Simulation summary

According to r2SCAN, of the electrons alone, at long wavelengths, BaPbCl$_4$ [I4$_1$/amd, tetragonal] has an index of refraction of 1.863 and a linear birefringence of 0.014.